Nb5Se3Te (space group I4/m), random alloy by DFT-r2SCAN → mixing enthalpy ΔH$_{mix}$ 10.6 meV per atom, regular solution parameter Ω 0.127 eV per shared site, density ρ 7.73 g/cc, (V − V$_{Vegard}$)/V$_{Vegard}$ 0.3 %
InPSb (Sb fraction 0.244) (space group F$\bar{4}$3m), random alloy by r²SCAN+rVV10 → mixing enthalpy ΔH$_{mix}$ 28.8 meV per atom, regular solution parameter Ω 0.312 eV per shared site, density ρ 5.08 g/cc, (V − V$_{Vegard}$)/V$_{Vegard}$ -0.3 %
LaCu$_{0.5}$Rh$_{0.5}$Ge$_{2}$ (space group Cmcm), random alloy by DFT-r2SCAN → mixing enthalpy ΔH$_{mix}$ -4.2 meV per atom, regular solution parameter Ω -0.068 eV per shared site, density ρ 7.48 g/cc, (V − V$_{Vegard}$)/V$_{Vegard}$ -0.1 %
Ta$_{3.75}$V$_{1.25}$Ge$_{3}$ (space group I4/mcm), random alloy by DFT-r2SCAN → mixing enthalpy ΔH$_{mix}$ 21.3 meV per atom, regular solution parameter Ω 0.181 eV per shared site, net spin magnetization 0.00 μB per atom, density ρ 12.57 g/cc, (V − V$_{Vegard}$)/V$_{Vegard}$ 0.5 %
CuAl$_{0.5}$Fe$_{0.5}$S$_{2}$ (space group I$\bar{4}$2d), random alloy by DFT-r2SCAN → mixing enthalpy ΔH$_{mix}$ 7.7 meV per atom, regular solution parameter Ω 0.124 eV per shared site, net spin magnetization 0.00 μB per atom, density ρ 3.84 g/cc, (V − V$_{Vegard}$)/V$_{Vegard}$ 0.4 %
CaIr$_{0.5}$Pt$_{0.5}$O$_{3}$ (space group Cmcm), random alloy by DFT-r2SCAN → mixing enthalpy ΔH$_{mix}$ -2.4 meV per atom, regular solution parameter Ω -0.048 eV per shared site, net spin magnetization 0.00 μB per atom, density ρ 8.23 g/cc, (V − V$_{Vegard}$)/V$_{Vegard}$ 0.0 %
W$_{0.75}$Cr$_{0.25}$B (space group I4$_{1}$/amd), random alloy by DFT-r2SCAN → mixing enthalpy ΔH$_{mix}$ 7.4 meV per atom, regular solution parameter Ω 0.079 eV per shared site, density ρ 13.5 g/cc, (V − V$_{Vegard}$)/V$_{Vegard}$ 1.6 %
Ni$_{0.75}$Fe$_{0.25}$MoO$_{4}$ (space group P2/c), random alloy by r²SCAN+U → mixing enthalpy ΔH$_{mix}$ 0.8 meV per atom, regular solution parameter Ω 0.027 eV per shared site, net spin magnetization 0.00 μB per atom, density ρ 5.62 g/cc, (V − V$_{Vegard}$)/V$_{Vegard}$ -0.2 %
LuHoGe$_{2}$O$_{7}$ (space group P4$_{1}$2$_{1}$2), random alloy by DFT-r2SCAN → mixing enthalpy ΔH$_{mix}$ 0.3 meV per atom, regular solution parameter Ω 0.006 eV per shared site, density ρ 7.08 g/cc, (V − V$_{Vegard}$)/V$_{Vegard}$ 0.0 %
Zr$_{5}$Ge$_{1.5}$Sb$_{1.5}$ (space group P6$_{3}$/mcm), random alloy by DFT-r2SCAN → mixing enthalpy ΔH$_{mix}$ 4.5 meV per atom, regular solution parameter Ω 0.048 eV per shared site, net spin magnetization 0.00 μB per atom, density ρ 7.31 g/cc, (V − V$_{Vegard}$)/V$_{Vegard}$ 0.2 %
Ti$_{0.25}$Mn$_{0.75}$B$_{2}$ (space group P6/mmm), random alloy by DFT-r2SCAN → mixing enthalpy ΔH$_{mix}$ 42.3 meV per atom, regular solution parameter Ω 0.678 eV per shared site, density ρ 5.11 g/cc, (V − V$_{Vegard}$)/V$_{Vegard}$ 0.8 %
SnSe0.5Te0.5 (space group Pnma), random alloy by r²SCAN+rVV10 → mixing enthalpy ΔH$_{mix}$ 11.5 meV per atom, regular solution parameter Ω 0.092 eV per shared site, density ρ 6.17 g/cc, (V − V$_{Vegard}$)/V$_{Vegard}$ 0.8 %
Ir$_{0.746}$Al$_{0.254}$ (space group Fm$\bar{3}$m), random alloy by DFT-r2SCAN → mixing enthalpy ΔH$_{mix}$ -364.0 meV per atom, regular solution parameter Ω -1.921 eV per shared site, density ρ 17.67 g/cc, (V − V$_{Vegard}$)/V$_{Vegard}$ -3.4 %
In$_{0.938}$Mo$_{0.062}$N (space group P6$_{3}$mc), random alloy by DFT-r2SCAN → mixing enthalpy ΔH$_{mix}$ 31.4 meV per atom, regular solution parameter Ω 1.073 eV per shared site, net spin magnetization 0.06 μB per atom, density ρ 6.81 g/cc, (V − V$_{Vegard}$)/V$_{Vegard}$ 1.4 %
ZrRh0.25Co0.75P (space group Pnma), random alloy by DFT-r2SCAN → mixing enthalpy ΔH$_{mix}$ 11.5 meV per atom, regular solution parameter Ω 0.184 eV per shared site, density ρ 7.50 g/cc, (V − V$_{Vegard}$)/V$_{Vegard}$ 0.2 %
In$_{0.5}$Dy$_{0.5}$TaO$_{4}$ (space group P2/c), random alloy by DFT-r2SCAN → mixing enthalpy ΔH$_{mix}$ 16.5 meV per atom, regular solution parameter Ω 0.395 eV per shared site, density ρ 8.60 g/cc, (V − V$_{Vegard}$)/V$_{Vegard}$ 1.5 %
Sc$_{0.75}$Y$_{0.25}$Al$_{3}$ (space group Pm$\bar{3}$m), random alloy by DFT-r2SCAN → mixing enthalpy ΔH$_{mix}$ 6.7 meV per atom, regular solution parameter Ω 0.144 eV per shared site, density ρ 3.23 g/cc, (V − V$_{Vegard}$)/V$_{Vegard}$ 0.1 %
Pb$_{0.489}$Mg$_{0.511}$Se (space group Fm$\bar{3}$m), random alloy by r²SCAN+rVV10 → mixing enthalpy ΔH$_{mix}$ 63.1 meV per atom, regular solution parameter Ω 0.505 eV per shared site, density ρ 6.47 g/cc, (V − V$_{Vegard}$)/V$_{Vegard}$ 2.0 %
Sc$_{0.5}$Mg$_{0.5}$B$_{2}$ (space group P6/mmm), random alloy by DFT-r2SCAN → mixing enthalpy ΔH$_{mix}$ 0.5 meV per atom, regular solution parameter Ω 0.006 eV per shared site, density ρ 3.17 g/cc, (V − V$_{Vegard}$)/V$_{Vegard}$ 0.2 %
La$_{0.5}$Sr$_{0.5}$Pd$_{2}$Ge$_{2}$ (space group I4/mmm), random alloy by DFT-r2SCAN → mixing enthalpy ΔH$_{mix}$ 5.9 meV per atom, regular solution parameter Ω 0.117 eV per shared site, density ρ 7.96 g/cc, (V − V$_{Vegard}$)/V$_{Vegard}$ -0.1 %
Sc$_{3.75}$Mn$_{1.25}$Ge$_{3}$ (space group P6$_{3}$/mcm), random alloy by DFT-r2SCAN → mixing enthalpy ΔH$_{mix}$ 30.8 meV per atom, regular solution parameter Ω 0.263 eV per shared site, net spin magnetization 0.57 μB per atom, density ρ 4.94 g/cc, (V − V$_{Vegard}$)/V$_{Vegard}$ 3.7 %
V$_{2.25}$Mo$_{0.75}$Si (space group Pm$\bar{3}$n), random alloy by DFT-r2SCAN → mixing enthalpy ΔH$_{mix}$ -46.4 meV per atom, regular solution parameter Ω -0.330 eV per shared site, net spin magnetization 0.00 μB per atom, density ρ 6.74 g/cc, (V − V$_{Vegard}$)/V$_{Vegard}$ 0.0 %
ScAlN (Sc fraction 0.923) (space group Fm$\bar{3}$m), random alloy by DFT-r2SCAN → mixing enthalpy ΔH$_{mix}$ 35.3 meV per atom, regular solution parameter Ω 0.993 eV per shared site, density ρ 4.28 g/cc, (V − V$_{Vegard}$)/V$_{Vegard}$ 0.5 %
AgAlSSe (space group I$\bar{4}$2d), random alloy by DFT-r2SCAN → mixing enthalpy ΔH$_{mix}$ 5.8 meV per atom, regular solution parameter Ω 0.046 eV per shared site, density ρ 4.47 g/cc, (V − V$_{Vegard}$)/V$_{Vegard}$ -0.2 %